Simulation summary

Q: What does r²SCAN give for orthorhombic ScGaN2 (No. 31)?
A: The enthalpy of formation is -1.4 eV/atom.

Task: estimate the HSE06+D3 result for triclinic In2TeS5 (No. 2).
Answer: total magnetic moment per atom 0.0 μB per atom

Q: What does r²SCAN give for CaHfGe2 (P21/m)?
A: The total magnetic moment per atom is 0.0 μB per atom.

Q: What does r²SCAN give for tetragonal Mn3Co (No. 123)?
A: The total magnetic moment per atom is 1.2 μB per atom.

Task: estimate the r2SCAN+rVV10 result for monoclinic CoAl2S4 (No. 11).
Answer: calculated band gap 1.3 eV

Task: estimate the r2SCAN+rVV10 result for orthorhombic AuCrSnTe5 (No. 65).
Answer: ρ_calc 7.77 g/cc, E_compound − E_competing phases 171 meV per atom, cohesive energy 3.03 eV/atom and DOS at EF 0.45 per eV per atom

Q: What does r²SCAN give for Nb2V5Cu3 (P-3m1)?
A: The cell volume per atom is 14 Å³ per atom.

Q: What does r2SCAN+rVV10 give for orthorhombic CrSi2O2N3 (No. 44)?
A: The cell volume per atom is 12 Å³ per atom.

Q: What does r²SCAN give for cubic ScTaCo6 (No. 225)?
A: The enthalpy of formation is 0.0 eV/atom.

Task: estimate the r²SCAN result for cubic V3CoGaN (No. 198).
Answer: B0 229 GPa

Q: What does r2SCAN+U give for monoclinic CaMnAl2O6 (No. 14)?
A: The total magnetic moment per atom is 0.0 μB per atom.

Q: What does r²SCAN give for orthorhombic AgZrNSe (No. 59)?
A: The ρ_calc is 6.73 g/cc and the cohesive energy is 5.15 eV/atom.